Simulation summary

ωB97M-V/SMD//B3LYP-D4 with no outer waters gives the conversion of [MoO₂(H₃SiO₄)(OH)(H₂O)₂] to [MoO₂(H₃SiO₄)₂(H₂O)₂] in water with uptake of H₄SiO₄ and release of H₂O (ligand, in any protonation state: silicate) (remark: not checked against measurements, and ωB97M-V/SMD's mean absolute error on binding constants is 8.1 log units) a common logarithm of the reaction equilibrium constant at 25 °C of -0.3 and a standard reaction free energy ΔG° at 25 °C of 1.9 kJ mol⁻¹.
r2SCAN meta-GGA predicts that a Zn atom (bonded to 4 O; 3.40 Å from the defect) (the higher in shift of 2 such) at interstitial H (charge -1; as a hydroxyl; nearest metals Zn at 2.4 Å, Zn at 2.4 Å, Ga at 2.7 Å, In at 3.0 Å and Zn at 3.4 Å) in InGaZnO₄ in a low-density amorphous state at 5.24 g/cm³ (remark: not checked against measurements; a learned potential made the glass; metals trap two of the electrons, and in HSE06 such forms are almost never as stable as charge +1; includes a lasting rearrangement of the glass; without the cell's charged background, about 0.2 eV higher per unit of positive charge; with the core hole its sign may differ) has a Zn 1s XPS binding energy shift (initial-state approximation) referenced to the mean of all Zn sites in the defect-free film of -0.14 eV and an initial-state zinc 1s core-electron binding energy minus that of the same atom without the defect of -0.11 eV.
LAK on r2SCAN geometries gives a Ga atom (neighbours O at 1.92, 1.97, 1.97, 2.00, 2.01 and 2.12 Å; nearest metal Ga at 2.89 Å; 3.63 Å from the defect) at interstitial H (charge +1; as a hydroxyl; nearest metals Ga at 2.4 Å, Ga at 2.5 Å, Ga at 2.8 Å, Ga at 3.3 Å and Ga at 3.3 Å) in Ga₂O₃ with an amorphous structure (remark: such values missed their lab check; a learned potential made the glass; includes a lasting rearrangement of the glass) a quadrupole interaction constant C_Q of the ⁷¹Ga nucleus of -11.1 MHz and an EFG asymmetry parameter η of 0.55.
HISS predicts that V_O defect in the interface region of a-HfO₂ on a-InGaZnO₄ (2.4 Å deep in the a-InGaZnO₄ layer measured from interface 1, bonded to 1 Ga, 2 In and 1 Zn) (remark: one site in one model; one charge is only metastable; includes a wider rearrangement of the stack; not converged with the cell's size; a lower structure may be missing; the same calculation in HSE06 missed its lab check) has an E(+2/+1) − E_V, with E_V of amorphous InGaZnO₄ of 4.61 eV.
DFT-LDA predicts that the 8-formula-unit perovskite BaTiO₃ cell containing 1 Ba in place of Ti and 1 vacant O site (minimum-energy configuration among those sampled, fully optimized, Cm symmetry, a ≤ b ≤ c in pseudocubic notation) (remark: not checked against measurements; an anion lies between two sites, so this means little; its symmetry isn't settled; includes local shifts around the defects) has a polar displacement parallel to a averaged over titanium sites of 0.025 Å, an avg. Ti polar shift ∥ b of 0.062 Å and an average polar shift of Ti in the c direction of 0.288 Å.
r2SCAN on r2SCAN+rVV10 geometries predicts that an Y_Zr + V_O complex at the (100)-plane 180° domain wall in Pca2₁ orthorhombic ZrO₂ (with the tetragonal pattern reversed and the polar layers in register, charge +1, defect at (0, 0, 0) and (-0.25, -0.25, 0.25) of the non-polar parent's cell, 3-fold O site, one defect per 51 Å² of wall, wall moving with oxygen crossing the cation plane) (remark: not checked against measurements; the wall slides freely from some places; uncorrected for its images' field, which can attract the wall) has an overall migration barrier of the domain wall past the defect in the easier direction of 1.196 eV and an overall activation energy for the domain wall to cross the defect, harder direction of 1.268 eV.
r2SCAN meta-GGA predicts that tetragonal (P42/nmc) ZrO₂ co-doped with 6.25 at.% La and 6.25 at.% Nb (cation basis) (epitaxial constraint: polar phase (001), biaxial strain -2%, orientation of lowest energy for this phase, 1 SQS, Zr₂₈La₂Nb₂O₆₄) (remark: the same calculation in r2SCAN+rVV10 missed its lab check) has a mean static relative permittivity at constant strain of 45.0, a static relative permittivity perpendicular to the film (constant strain, fourfold axis normal to the film) of 21.2, a minimum principal value of the static relative permittivity tensor at fixed strain of 21.2, an intermediate principal low-frequency dielectric constant at constant strain, ionic plus electronic of 53.3 and a largest principal static ε_r at constant strain of 60.4.
optB88-vdW//rev-vdW-DF2 predicts that the AlF(a) → Al(a) + F(a) dissociation step on the W(110) facet (remark: this method puts whole depositions too far uphill) has a ΔE_r (each adsorbed species calculated separately) of 0.81 eV.
r2SCAN+rVV10 predicts that monoclinic (P21/c) Hf0.5Zr0.5O2 with Ge on 3.12% of the cation sites and uncompensated vacancies on 3.12% of the O sites (stress-free, one quasi-random Zr16Hf15GeO62 cell) has an effective number of nearest neighbors of Ge of 1.0, a d_mean(Ge), bond length of 1.907 Å, an effective number of nearest neighbors of Hf of 6.6, a d_mean(Hf), bond length of 2.123 Å, an effective number of nearest neighbors of Zr of 6.5 and a d_mean(Zr), bond length of 2.135 Å.
scalar-relativistic CCSD(T) predicts that the isolated neutral K–K diatomic system (lowest state found, referenced to the free atoms) (remark: not checked against measurements) has an interatomic potential at 0.5 Å of 843.9 eV, an interatomic potential at 0.6 Å of 518.9 eV, an interatomic potential at 0.7 Å of 339.8 eV, an interatomic potential at 0.8 Å of 220.4 eV, an interatomic potential at 0.9 Å of 143.7 eV and an interatomic potential at 1 Å of 97.84 eV.
scalar-relativistic PBE0 predicts that a neutral Rb atom interacting with a neutral Ba atom in vacuum (lowest state found, referenced to the free atoms) (remark: not checked against measurements) has an interatomic potential at 0.35 Å of 8048.1 eV, an interatomic potential at 0.4 Å of 5508.6 eV, an interatomic potential at 0.45 Å of 3927.1 eV, an interatomic potential at 0.5 Å of 2907.8 eV, an interatomic potential at 0.6 Å of 1695.2 eV and an interatomic potential at 0.7 Å of 1005.7 eV.
binary-encounter-Bethe (BEB) theory on Hartree-Fock orbitals with an ωB97M-V threshold predicts that gaseous AuMe (name: methylgold) (remark: not checked against measurements; Hartree-Fock's electronic state may differ from DFT's) has a total electron ionization cross section at 70 eV of 9.19 Å², a total electron ionization cross section at 100 eV of 9.00 Å², a total electron ionization cross section at 200 eV of 7.30 Å², a total electron ionization cross section at 500 eV of 4.39 Å² and a total electron ionization cross section at 1000 eV of 2.69 Å².
r2SCAN meta-GGA predicts that an In atom (bonded to 5 O; to 6 O without the defect; 2.65 Å from the defect) at an O vacancy (charge +2; the missing O was bonded to 3 In and 1 Zn; nearest metals In at 2.4 Å, In at 2.6 Å, Zn at 2.6 Å, In at 2.7 Å and In at 3.3 Å) in a-In–Ga–Zn–O with cation ratio In:Ga:Zn = 4:1:1 (remark: not checked against measurements; a learned potential made the glass; without the cell's charged background, about 0.2 eV higher per unit of positive charge; with the core hole its sign may differ) has an In 1s XPS binding energy shift (initial-state approximation) referenced to the mean of all In sites in the defect-free film of 0.37 eV and an initial-state indium 1s core-electron binding energy minus that of the same atom without the defect of 0.22 eV.
rev-vdW-DF2 gives Ru/Si-terminated RuSi(110) (CsCl structure) with one Si atom at a depth of 2.1 Å replaced by Cl (remark: this method missed its lab check on pure metals) an incorporation energy of Cl in place of Si (Cl supplied by gaseous HCl minus ½ H₂, displaced atom going to crystalline Si) of 4.27 eV and an impurity segregation energy, E(this site) − E(same site type 4.2 Å deep) of -0.38 eV.
r2SCAN meta-GGA predicts that a contact between two (0001) faces of TaSi₂ in the C40 structure with 6.7 chlorine atoms per square nanometer in between (stack given from the bottom upwards, close-packed rows aligned) (remark: this method missed its lab check; an idealized interface; the parted faces rebuild) has a separation energy per unit area at the weakest plane of 0.57 J m-2.
HSE06 hybrid DFT gives an Al dopant on a Hf site in monoclinic HfO₂ (space group P2₁/c, no. 14) (spin state with total moment 2 μB for defect charge +1 and 1 μB for defect charge 0) (remark: the same atoms are lower as another defect; such values missed their lab check) an effective phonon energy at charge +1, +1/0 configuration coordinate of 28 meV, a reorganisation energy λ for q = 0, starting at the q = +1 equilibrium geometry of 1.17 eV, a Huang–Rhys factor S for relaxation in charge state 0 from the geometry of charge state +1 of 32, an effective phonon energy at charge 0, +1/0 configuration coordinate of 31 meV and a 0 K emission peak width (FWHM) for capture of a CBM electron by the +1 charge state of 0.49 eV.
HSE06 hybrid DFT gives missing oxygen atom in amorphous In-Zn oxide with an In-to-Zn atomic ratio of 1:3 (O site with 1 In + 3 Zn neighbours, averaged over 11 sites, E_F = CBM, ½O₂ reference) (remark: a learned potential made the glass; not checked against measurements; some of its traps are shallow in r2SCAN, and may ionise in a larger cell) a defect formation energy E^f[X^q] for q = 0 of 3.53 eV.
dielectric-dependent r2SCAN hybrid on r2SCAN geometries gives the Frank partial bounding an intrinsic stacking fault in C (space group Fd3̄m, no. 227) (b = 1/3⟨111⟩, line direction ⟨110⟩, stacking fault on (111), lowest-energy core structure found, dislocation dipole array with core separation 11 Å) (remark: not checked against measurements; a split core, whose energy depends on the cell) an E_core + E_el + E_SF per unit length of dislocation of 3.605 eV/Å.
transition-state theory on RPBE//r2SCAN+rVV10 predicts that the reaction SiH2Cl* → SiH2* + Cl* (decomposition of an adsorbed fragment; the group's Cl moves to a surface Si atom that is three or more bonds from its site, and its Si atom bonds to a surface Si atom that is two bonds from its site) at the two atoms of one dimer (Si-SiH2Cl and Si-Cl) on otherwise clean Si(001)-2×1, with one Ge atom in the nearest like top site that isn't bonded to the site (2.36 nm² cell) (remark: r2SCAN+rVV10 missed its lab check on barriers; the path was followed in a higher electronic state) has a log10(k/s⁻¹) at 400 °C of 5.1, a log10(k/s⁻¹) at 600 °C of 6.7, a log10(k/s⁻¹) at 800 °C of 7.7 and a log10(k/s⁻¹) at 1000 °C of 8.4.
ωB97X-D3(BJ) predicts that gaseous RhH(CO)4 (name: tetracarbonylhydridorhodium) has a Hirshfeld partial charge on rhodium of 0.19 e, a Hirshfeld partial charge on hydrogen of -0.06 e, a minimum Hirshfeld fragment charge of one carbonyl ligand of -0.05 e and a most positive carbonyl ligand charge (Hirshfeld) of 0.00 e.
LC-ωPBE gives an O_3≡Si• defect near the SiO₂/Si(001) interface (model 3) (3.6 Å into the amorphous SiO2 from interface 2, total charge 0, reaction: Si• + HCl → Si-Cl + H) (remark: one path at one site in one model; the released atom ends up bonded, not free; not checked against measurements) a ΔE_IS vs. DB⁰ + HCl(g) of 0.09 eV, an E_TS relative to neutral DB + HCl(g) of 0.50 eV and an energy of the separated products relative to the separated reactants of -0.38 eV.
r2SCAN+rVV10 predicts that the reaction BuSH → SBu* + H* (by S-H scission; BuSH = butanethiol) on clean Pt(111) surface (1.07 nm² supercell) (remark: this method missed its lab check on barriers; its electronic state is in doubt) has an activation energy E_a referenced to the adsorbed state of 0.20 eV and a ΔE_TS (vs. separated reactants) of -1.79 eV.
scalar-relativistic ωB97M-V gives an isolated pair of neutral Rb and Pb atoms (lowest electronic state found, relative to the separate atoms) (remark: not checked against measurements; lacks spin-orbit coupling, which matters here) an interatomic potential at 1.1 Å of 183.8 eV, an interatomic potential at 1.2 Å of 123.9 eV, an interatomic potential at 1.3 Å of 85.04 eV, an interatomic potential at 1.4 Å of 59.13 eV, an interatomic potential at 1.5 Å of 41.45 eV and an interatomic potential at 1.6 Å of 29.22 eV.
harmonic transition-state theory on rev-vdW-DF2 predicts that the reaction N2H4* → 2 NH2* on Mo(110) precovered with 1.1 PhEt per nm² (1.75 nm² cell, PhEt: ethylbenzene) (remark: this method missed its lab check on clean surfaces' barriers) has a log10 k_f(200 °C) in s⁻¹ of 11.0, a log10 k_f(300 °C) in s⁻¹ of 11.4, a log10 k_f(400 °C) in s⁻¹ of 11.8 and a common logarithm of the rate constant of the back reaction in s⁻¹ per site, at 300 °C and unit coverages of -13.5.
r2SCAN+rVV10 predicts that a free-standing (0001) film of 10 cation layers cut from wurtzite (P63mc) GaN (2×2 cell, with 3 × (F⁻ added on the positive face and H⁺ added on the negative face) per 35 Å² cell) (remark: the same calculation in HSE06 missed its lab check; sensitive to the arrangement of H; the k-mesh can miss a band edge) has an IE from the bulk valence band edge (P⁺ face) of 7.82 eV and a bulk-referenced ionization potential of the negatively polarized surface of 4.09 eV.
HSE06 on r2SCAN+rVV10 geometries predicts that monoclinic (P21/c) HfO2 with N on 6.25% of the anion sites and compensating vacancies on 3.12% of the O sites (stress-free, Hf32O58N4 cell) (remark: not checked against measurements) has a theoretical band-gap energy (counting any defect levels) of 4.61 eV.
r2SCAN+rVV10 predicts that MoO2Cl2 adsorbed on a full inhibitor layer of CF3COOH (bound by CF3COOH → C2O2F3* + ½ H2; 5.6 per nm²) on clean TiN(100) surface (1.78 nm² supercell) has a shortest Mo–F distance between the molecule and an inhibitor (Mo in the molecule, F in the inhibitor) of 3.64 Å, a Mo height of the precursor above the pristine layer's top heavy atom of 3.1 Å and an adsorbate net charge from Bader analysis of 0.01 e.
B3LYP-D4/C-PCM predicts that the third intermediate in the aqueous cleavage of the Si-O bond of SiF3-OSi(CH3)3 (a cluster model of a silylated oxide or low-k film) by water (helped by H3PO4) (3 further explicit waters, etchant at 1 mol/L, associative path; at this point: adduct) has a Si–O distance to the leaving group of 1.863 Å.
r2SCAN ΔSCF on r2SCAN+rVV10 geometries predicts that a Cl atom (in CH3AlCl; bonded to Al) of reacted AlMe2Cl (split into CH3AlCl (on Ge) and CH3 (on Ge)) on Ge(100)-p(2×2) (clean, buckled dimers) (at a coverage of 0.78/nm²) (remark: not checked against measurements; other products may be lower) has a core-level Cl 2p3/2 binding-energy shift (relative to Cl bonded to Al in gaseous AlMe2Cl) of -2.09 eV, an initial-state part of the Cl 2p3/2 shift (relative to Cl bonded to Al in gaseous AlMe2Cl) of -0.24 eV and a final-state (screening) part of the Cl 2p3/2 shift (relative to Cl bonded to Al in gaseous AlMe2Cl) of -1.85 eV.
r2SCAN meta-GGA predicts that a Ti interstitial in cubic BAs has a Bader charge of the Ti atom in charge state +2 of 1.27 e and a Bader charge of the Ti atom in charge state -1 of 1.02 e.
r2SCAN+rVV10//rev-vdW-DF2 gives the bond scission of adsorbed SiH₂CH₃ that gives SiHCH₃* and H* on copper (111) (remark: not checked against measurements) a ΔE_r (each adsorbed species calculated separately) of -0.01 eV.
HSE06 hybrid DFT gives Os on Si's site in β-Si3N4 (space group P63/m) (net spin 2 μB at charge -4 and 1 μB at charge -5, in a metastable form at charge -5) (remark: one charge is never the lowest (negative U); the spin is unsure; an unsure charge correction) an E(4−/5−) - E_VBM of 5.26 eV and an E_CBM - E(4−/5−) of 0.51 eV.